First-principles data

| Formula | Space group | System | Functional | Remark | Result |
|---|---|---|---|---|---|
| monoclinic HfO2 | P21/c | Ru on Hf's site, net spin 1 μB at charge -3 and 0 μB at charge -4, in a metastable form at charge -3 | DD-r2SCAN | one charge is never the lowest (negative U) | transition level above valence band (-3/-4) 5.36 eV; transition level below conduction band (-3/-4) 1.22 eV |
| 3C-carborundum | F-43m | I_C center | r2SCAN with HSE06 band edges + a hydrogenic model with r2SCAN's band mass | - | transition level above valence band (+1/0) 2.19 eV; transition level below conduction band (+1/0) 0.04 eV |